Simulation summary

transition-state theory on optB88-vdW//r2SCAN+rVV10 (no better than guessing on published processes) predicts that the initial uptake of Mo(C6H6)2 with no inhibitor on bare Mo(110) versus AlN(0001), with NH2 on three in four of the top Al atoms and NH3 on the rest (precursor at 10 Pa) (remark: r2SCAN+rVV10 missed its lab check on sticking probabilities; first steps on ideal surfaces, not a film's selectivity; this approach missed its lab check on selectivity; uptake on AlN is rough; uptake on Mo(110) may be too high) has a log10[uptake rate on Mo(110) / uptake rate on AlN] at 150 °C of 18.7, a log10[uptake rate on Mo(110) / uptake rate on AlN] at 250 °C of 15.9 and a log10[uptake rate on Mo(110) / uptake rate on AlN] at 350 °C of 14.0.